1. Rh(111) at a terrace loading of 9.1 F/nm², etch step *RhF + *F → RhF2(g) (the Rh is an adatom, and takes F from the terrace), cell area 0.99 nm²: r²SCAN+rVV10 (remark: r2SCAN+rVV10's magnetism here may be an artefact) TS Bader partial charge on the reacting F atom -0.60 e
2. fluorinated α-Al2O3(0001) with 15.3×10¹⁴ F/cm², ligand transfer F* + TiCl4 → Cl* + TiFCl3, which hands Cl to a top Al atom (originally bonded to 3 O and 3 F), cell area 1.37 nm²: r²SCAN+rVV10 TS Bader partial charge on the reacting F atom -0.90 e, TS Bader partial charge on the reacting Ti atom 2.09 e, TS Bader partial charge on the reacting Cl atom -0.75 e
3. TiN(111), with a full layer of F in the places of the next N, reaction Ru(tmm)(CO)3 → Ru(tmm)(CO)2* + CO (Ru(tmm)(CO)3 = tricarbonyl(trimethylenemethane)ruthenium), 0.93 nm² cell: r²SCAN+rVV10 partial charge of the reacting F atom at the transition state from Bader analysis -0.81 e, partial charge of the reacting Ru atom at the transition state from Bader analysis 0.82 e, partial charge of the reacting C atom at the transition state from Bader analysis 1.19 e
4. Nb(110) at a terrace loading of 7.3 F/nm², etch step *NbF2 + *F → NbF3(g) (the Nb is an adatom, and takes F from the terrace), cell area 1.23 nm²: r²SCAN+rVV10 TS Bader partial charge on the reacting F atom -0.79 e